At the RPBE//rev-vdW-DF2 level, the dissociation step *CCC(C)CCHC(C)O → *CCC(C)CCHCO + *C on the (10-11) facet of Ru shows an activation barrier relative to the adsorbed reactant of 0.93 eV. According to r2SCAN+rVV10//rev-vdW-DF2, the reaction Mo(CH2CHCHCH2)(CH2CHCCH2)* → Mo(CH2CHCHCH2)* + CH2CHCCH2* on Mo(110) (remark: the same calculation in rev-vdW-DF2 missed its lab check; the barrier may be far too high, as the path may not begin at the reactant's lowest pose) has an activation barrier relative to the adsorbed reactant of 1.32 eV. At the r2SCAN+rVV10//rev-vdW-DF2 level, CHCHCHCO(ads) → CHCHCH(ads) + CO(ads) on Rh(211) (remark: the same calculation in rev-vdW-DF2 missed its lab check; the slab's lower magnetic state isn't used) shows an activation barrier relative to the adsorbed reactant of 0.68 eV. According to r2SCAN+rVV10//rev-vdW-DF2, the dissociation of cyclo[CH2CH2CH2CHCHCH]* into chd* and H* on the Ir(211) surface (chd: 1,3-cyclohexadiene) (remark: the same calculation in rev-vdW-DF2 missed its lab check) has an activation barrier relative to the adsorbed reactant of 0.33 eV.